First-principles data

Q: What does TASK give for O interstitial near the interfaces of Hf₀.₅Zr₀.₅O₂ on SiO₂ on Si(001) (0.7 Å into the amorphous SiO2 from interface 2, the first interface of SiO2 with Hf0.5Zr0.5O2, bonded to 1 Hf + 2 Zr at charge 0, bonded to 1 Hf + 2 Si at charge -2) (remark: one site in one model; one charge is only metastable; its depth differs with its charge; the same calculation in HSE06 missed its lab check)?
A: The energy of the -1/-2 charge transition level above the valence-band maximum of silicon is -4.15 eV.

Q: What does HSE06 give for interstitial H near the interface of HfO2 on Si(001) (0.5 Å into the Si from interface 2, the lower (001) face of Si against HfO2, bonded to 1 O at charge +1, bonded to 2 Hf at charge -1) (remark: one site in one model; one charge is only metastable; its depth differs with its charge; this method missed its lab check)?
A: The energy of the +1/0 charge transition level above the valence-band maximum of silicon is 2.31 eV, the depth of the (+1/0) transition level below the Si conduction band edge is -1.19 eV, the (+1/0) charge transition level above the a-HfO₂ VBM is 5.18 eV, the E_C − E_t (+1/0, a-HfO₂) is 0.38 eV, the energy of the 0/-1 charge transition level above the valence-band maximum of silicon is -0.54 eV and the depth of the (0/-1) transition level below the Si conduction band edge is 1.67 eV.